According to HISS, Sc$_{2}$Sn (#194) (on the lattice of Ti2Sn) has a N(E) within ~0.2 eV of E$_{F}$ of 0.848 states/eV per atom.
At the HSE12 level, V$_{6}$RhNi (#200) shows a N(E) within ~0.2 eV of E$_{F}$ of 0.628 states/eV per atom.